Calculated properties

With r2SCAN+rVV10, we obtain for Ba2Sr2P2O [I4/mmm] a calculated Eg (direct) of 0.87 eV.
With r2SCAN + spin-orbit coupling, we obtain for holes in the valence band of Cl4SrZn [I41/a, no. 88] a Seebeck coefficient (1e+18 cm⁻³ doping, 600 K) of 780 μV K⁻¹, a Seebeck coefficient (1e+19 cm⁻³ doping, 600 K) of 582 μV K⁻¹, a Seebeck coefficient (1e+20 cm⁻³ doping, 600 K) of 384 μV K⁻¹ and a Seebeck coefficient (1e+21 cm⁻³ doping, 600 K) of 190 μV K⁻¹.
Calculations on ferric arsenate [P-1, no. 2] (300 K) with r2SCAN+U yield a phonon frequency at 50% of cumulative κ_lat (grain size 100 nm) of 73 cm-1 and a phonon frequency at 90% of cumulative κ_lat (grain size 100 nm) of 202 cm-1.
With r2SCAN, we obtain for CaFe2O4-type BaHo2O4 (600 K) a 50% quantile of the κL-weighted phonon frequency distribution of 57 cm-1 and a 90% quantile of the κL-weighted phonon frequency distribution of 136 cm-1.
Calculations on Ba4C2CuNaO10 [I-42m, no. 121] with r2SCAN yield a max. polar LO freq. of 1482 cm-1.
With HSE06 + spin-orbit coupling, we obtain for electrons in CaCuScSe3 [P21/m] a Seebeck coefficient (1e+18 cm⁻³ doping, 600 K) of -553 μV K⁻¹, a Seebeck coefficient (1e+19 cm⁻³ doping, 600 K) of -355 μV K⁻¹, a Seebeck coefficient (1e+20 cm⁻³ doping, 600 K) of -160 μV K⁻¹ and a Seebeck coefficient (1e+21 cm⁻³ doping, 600 K) of -35 μV K⁻¹.
Calculations on AgCdGaTe3 [Cm, no. 8] with r2SCAN+rVV10 yield a vibrational free energy F_vib at T = 50 K of 18 meV/atom, a vibrational free energy F_vib at T = 100 K of 10 meV/atom, a vibrational free energy F_vib at T = 200 K of -20 meV/atom, a vibrational free energy F_vib at T = 298 K of -62 meV/atom, a vibrational free energy F_vib at T = 600 K of -236 meV/atom and a vibrational free energy F_vib at T = 1000 K of -526 meV/atom.
Calculations on N14P8Sr [Cmcm, no. 63] with HSE06 yield an electronic dielectric constant of 3.78, a refractive index of 1.95, a refractive index anisotropy (Δn) of 0.042, a sub-gap reflectivity R of 0.103 and an electronic part of the polarisability (αel) of 31.0 Å³ per formula unit.
Calculations on CrSb3(PO4)6 [R3] with r2SCAN+U yield a max. phonon frequency of 1285 cm-1, a maximum ωLO(Γ) of 1285 cm-1, an average phonon wavenumber of 518 cm-1, a Debye characteristic temperature from the first moment of the phonon spectrum of 993 K, a widest gap in the phonon density of states of 278 cm-1 and a ZPVE of 96.3 meV/atom.
Calculations on holes in the valence band of AgF5Mg2 [Cmcm, no. 63] with r2SCAN + spin-orbit coupling yield a (S²σ/τ)_max at room temperature of 15 ×10¹⁰ W/(m K² s), a (S²σ/τ)_max at T = 600 K of 23 ×10¹⁰ W/(m K² s) and a (S²σ/τ)_max at T = 900 K of 26 ×10¹⁰ W/(m K² s).
Calculations on Os2P2Sr [I4/mmm, no. 139] with r2SCAN yield a formation energy per atom of -0.76 eV atom⁻¹.
Calculations on As2MnO8Zr [I-4m2, no. 119] with r2SCAN+U (remark: without LO-TO splitting) yield a highest-frequency Γ mode without LO–TO splitting of 922 cm-1.